a mean-field microkinetic model on RPBE//rev-vdW-DF2 (worse than guessing on published processes) run on thermal ALD of Ir on Ir(111) from Ir(EtCp)(chd), then O3, doses: 10 Pa for 2 s then 100 Pa for 10 s, with 5 s purges, chd: 1,3-cyclohexadiene (remark: this model missed its lab check; the model has no sink for the precursor's carbon, so any that stays limits growth; saturation is unsure, as dense layers rebuild the surface; etching; that may be false, as this functional puts deposition too far uphill; etching may be this functional's error) finished: net Ir gain per ALD cycle at a substrate temperature of 100 °C = -1.6 atoms/nm², net Ir gain per ALD cycle at a substrate temperature of 200 °C = -5.8e+06 atoms/nm², net Ir gain per ALD cycle at a substrate temperature of 300 °C = -5.3e+06 atoms/nm², net Ir gain per ALD cycle at a substrate temperature of 400 °C = -4.9e+06 atoms/nm²